Calculated properties

With rev-vdW-DF2, we obtain for solid Fe(C7H6N)(C5H5) (C7H6N has SMILES N#CC[c-]1cccc1) (molecular solid, P21/c, 4 f.u. per primitive cell) (remark: this method missed its lab check on differences between like compounds; probably too high, as the crystal has no thermal expansion or disorder) a Δ_subS at 298 K and 1 bar of 209 J/(mol K).

Calculations on solid Cr(C9H12O3)(CO)3 (C9H12O3 has SMILES COc1cc(OC)cc(OC)c1) (molecular solid, R3c, 2 f.u. per primitive cell) with rev-vdW-DF2 (remark: this method missed its lab check on differences between like compounds; probably too high, as the crystal has no thermal expansion or disorder) yield a Δ_subS at 298 K and 1 bar of 229 J/(mol K).